Computed values

Compound  Symmetry  Case  Theory  Remark  Result
Hf4SnPbAs6  I-42m  on the lattice of Hf4PbGeAs6  PBEsol  without LO-TO splitting  highest zone-center phonon frequency 256 cm-1
W3Fe5  P4/mmm  at 3 GPa  r2SCAN  -  lowest optical phonon at the zone centre (negative if imaginary) 83.21 cm⁻¹